Calculated properties

formula & space group & case & functional & remark & result \\
\hline
indium gallium zinc oxide & P2/m & complex of Al substituting for Zn and interstitial O, Ga and Zn ordered in rows, charge +1, on the O site with 2 Ga at 1.89 to 1.90 Å and 2 Zn at 1.99 to 2.34 Å, atom: Ga with 4 O at 1.83 to 1.87 Å, 1.9 Å from the defect & HSE06 ΔSCF on r2SCAN geometries & such values missed their lab check, which had only other elements & core-level Ga 2p binding-energy shift (relative to the perfect crystal) 0.67 eV \\
2H-molybdenum(IV) sulfide & P63/mmc & complex of F substituting for S and O substituting for S, 2H polytype, at the measured lattice, charge +1, atom: O with 3 Mo at 2.04 Å and 1 F at 2.38 Å, part of the defect & PBEsol ΔSCF on r2SCAN geometries & such values missed their lab check & core-level O 1s binding-energy shift (relative to O on S's site at charge 0) 0.69 eV \\
silicon (100) surface in the 2×1 reconstruction with one chlorine atom bonded to each dimer atom & - & Al atom (bonded to 3 Cl, and to Cl of the surface) of intact adsorbed AlCl3, at a coverage of 0.85/nm² & PBEsol ΔSCF on r2SCAN+rVV10 geometries & not checked against measurements & core-level Al 2p3/2 binding-energy shift (relative to Al bonded to 3 Cl in gaseous AlCl3) -2.31 eV \\
indium(III) phosphide & F-43m & 30° Shockley partial dislocation, Burgers vector 1/6⟨112⟩, line along ⟨110⟩, glide plane (111), core structure: glide set, unreconstructed, dipole array with cores 20 Å apart & DFT-r2SCAN & not checked against measurements; the cell has little or no gap, so it may not be converged & core energy (core radius b, mean of the In and P cores) 0.214 eV/Å; line energy (core, elastic and stacking fault parts, mean of the In and P cores) 0.412 eV/Å \\
non-crystalline In-Ga oxide of metal composition In:Ga = 1:5 & - & O atom (neighbours Ga at 1.81 Å (which has 3 O), Ga at 1.89 Å (4 O), In at 2.12 Å (6 O); 3.2 Å from the defect) at an O vacancy (charge +1; the missing O was bonded to 3 Ga; nearest metals Ga at 1.8 Å, Ga at 2.2 Å, Ga at 2.4 Å, Ga at 3.4 Å and Ga at 3.5 Å) & HSE06 on r2SCAN geometries & a learned potential made the glass; this form is never the stable one in HSE06 & net s spin on the atom (in its PAW sphere) 0.006 electrons; net p spin on the atom (in its PAW sphere) 0.071 electrons \\
gaseous MoF4 & - & name: molybdenum tetrafluoride & CCSD(T)//ωB97X-D3(BJ) & not checked against measurements; a large triples correction & vertical ionization energy 10.01 eV \\
loss of one F atom from adsorbed CF2C(O)CC(CF3)O to the Cu(111) surface, leaving CF3C(O)CC(CF)O* and F* & - & - & optB88-vdW//rev-vdW-DF2 & not checked against measurements & reaction energy (each species adsorbed separately) 0.00 eV \\
gas-phase reaction Ni(CO)3(py) → Ni(CO)3 + pyridine & - & py: pyridine & a collision-limit estimate on CCSD(T)//PBE0-D3(BJ) & not checked against measurements & log10 of an upper bound on the high-pressure rate constant in s⁻¹ (200 °C) 7.4; log10 of an upper bound on the high-pressure rate constant in s⁻¹ (300 °C) 9.2; log10 of an upper bound on the high-pressure rate constant in s⁻¹ (400 °C) 10.5 \\
dissociative attachment (e + MoS → Mo + S⁻, gas phase) & - & - & ωB97M-V//ωB97X-D3(BJ) & not checked against measurements & thermochemical threshold energy at 0 K 1.52 eV \\
nucleophilic cleavage by F⁻ of the Si–N bond in the SiF3-N(SiH3)2 cluster model of Si3N4 in aqueous media & - & 1 M etchant, 3 more waters treated explicitly, associative channel & ωB97M-V/C-PCM//B3LYP-D4 & this method missed its lab check; the change with temperature is unreliable; ωB97M-V's Si-N barriers are far below those from measured etch rates & log10 of the Eyring rate per bond in s⁻¹ (80 °C, 1 mol/L of etchant) 3.5 \\
nickel monosilicide & Pnma & MnP-type, b < a < c, uniaxial tension along [100], all other stress components relaxed & DFT-r2SCAN & past the peak, where the crystal may have given way & distance between the Ni-Ni neighbours that the load stretches most (at 4.4% tensile strain) 2.756 Å \\
the gas-phase reaction BMeCl2 → BCl2 + Me & - & - & a collision-limit estimate on ωB97M(2)//PBE0-D3(BJ) & not checked against measurements & log10 of an upper bound on the high-pressure rate constant in s⁻¹ (200 °C) -31.3; log10 of an upper bound on the high-pressure rate constant in s⁻¹ (300 °C) -22.6; log10 of an upper bound on the high-pressure rate constant in s⁻¹ (400 °C) -16.5 \\
CH2C(C)C(C)CO* → CH2C(C)CC* + CO* on Ru(0001) & - & - & optB88-vdW//rev-vdW-DF2 & not checked against measurements & reaction energy (each species adsorbed separately) -0.54 eV \\
SiCl2 adsorbed on bare Mo(110) & - & coverage 0.89 per nm², intact & r2SCAN+rVV10 & this method missed its lab check; at best metastable, as a reacted form is lower in r2SCAN+rVV10 & adsorption energy (negative if bound) -3.47 eV \\
4H-SiC (P63mc) with As on 1.56% of the Si sites (7.6×10²⁰ cm⁻³) & - & periodic array of neutral dopants, site beside 4 C (quasi-cubic), at the undoped r2SCAN lattice, site symmetry 3m, no spin-orbit coupling & LAK on r2SCAN geometries & the same calculation in HSE06 missed its lab check; another form is close in energy, and other methods may prefer it & optical effective mass (undoped host with as many electrons in rigid bands) 0.433 m_e; unscreened plasma energy (undoped host with as many electrons in rigid bands) 1.55 eV \\
substitutional Sb at the Si site 0.6 Å below the Co/Si-terminated CoSi(100) surface & - & structural relaxation displaces antimony from the site & r2SCAN+rVV10 on rescaled rev-vdW-DF2 geometries & the same calculation in rev-vdW-DF2 missed its lab check on pure metals; the slab may have a lower magnetic state; the clean slab may be magnetic & substitution energy (Sb taken from gaseous SbH3 minus 3/2 H2, Si returned to solid Si) -0.67 eV \\